Computed values

Task: estimate the r²SCAN result for CaLa3Pt2 (Pmc2_1).
Answer: mass density 8.20 g cm⁻³, energy relative to competing phases 27 meV/atom, cohesive energy (E_coh) 5.08 eV per atom and N(E_F) 0.87 per eV per atom